DFT results

compound  system  method  remark  lowest resonant phonon-scattering frequency (sharp or broad, from the scattering phase shifts) [THz]
3C-carborundum  Hf_{C}, q = +2, Hf displaced from the lattice site on relaxation, similar to a vacancy–interstitial complex  PBEsol (partly with r2SCAN force constants) + T-matrix  not checked against measurements; the defect's scattering is probably a little low; a charged defect's resonance can depend on the cell's size; from a small supercell, whose images affect the defect strongly  3.6